## galena (lead(II) sulfide) (Fm-3m), Cu incorporated on the Pb sublattice
HSE06 hybrid DFT results
minimum Cu–S interatomic distance in charge state -1: 2.31 angstrom
copper displacement from the lattice site in the -1 charge state: 1.31 angstrom